First-principles data

orthorhombic MoHg₃N₄ (Pmn2₁) / DFT-PBEsol / shear modulus (Hill average): 24.66 GPa / Young's modulus (Hill average): 69.08 GPa / Poisson's ratio (Hill average): 0.401 / longitudinal speed of sound in a polycrystal: 3.847 km/s / transverse speed of sound in a polycrystal: 1.565 km/s
LaBiO4 (C2/c) / DFT-PBEsol / shear modulus (Hill average): 52.83 GPa / Young's modulus (Hill average): 138.1 GPa / Poisson's ratio (Hill average): 0.307 / longitudinal speed of sound in a polycrystal: 4.939 km/s / transverse speed of sound in a polycrystal: 2.606 km/s
trigonal W₂S₃Te (P3m1), uniaxial [112̄0] strain of -1% / r2SCAN+D3(BJ) / energy relative to the unstrained cell: 1.360 meV/atom / uniaxial stress, positive in tension: -2.252 GPa
tetragonal RhYGe₃ (I4mm) / hybrid DFT (HSE06) (remark: without LO-TO splitting) / highest zone-center phonon: 281 cm-1
hexagonal Cu₂Ir₃La (P6/mmm) / MACE-MPA-0 (machine-learned potential) / volume: 17 Å³/atom
tetragonal Tl₃AgP₂Se₂ (P4̄m2) / DFT-PBEsol (remark: without LO-TO splitting) / highest zone-center phonon: 279 cm-1
monoclinic AlGa₂InSb₂As₂ (Cm) / DD-PBE0 / calculated band gap: 0.5 eV
high-temperature hexagonal Al₂BaO₄, uniaxial [11̄00] strain of +1.5% / DFT-PBEsol (remark: without LO-TO splitting) / highest zone-center phonon: 960 cm-1
rhombohedral Mg₂GeZn₂O₅ (R3m) / DFT (r2SCAN) / density: 4.376 g/cm³ / mean distance to the nearest neighbour: 1.985 Å / lattice constant a: 3.238 Å / lattice constant c: 41.61 Å / mean distance from the Ge site to its 4 nearest neighbours: 2.209 Å
rhombohedral In₇N₂P₄As (R3m) / DFT (r2SCAN) / formation energy: -0.1 eV/atom
trigonal VZr₂C₃ (P3̄m1) / hybrid DFT (HSE06) / formation energy: -0.8 eV/atom
Sr5Ga (P4/mmm) / DFT-PBEsol / formation energy: -0.1 eV/atom